DFT results

r²SCAN+rVV10 predicts that the etch step *AlBr + *Br → AlBr2(g) (the Al is an adatom, and takes Br from the terrace) on Al(111) with 0.9 Br per nm² on its terrace (1.10 nm² cell) (remark: not checked against measurements; the open-shell product is less sure; the saddle may be that of another motion) has an effective barrier including desorption, defined as the largest rise from any state to a later state of 2.29 eV.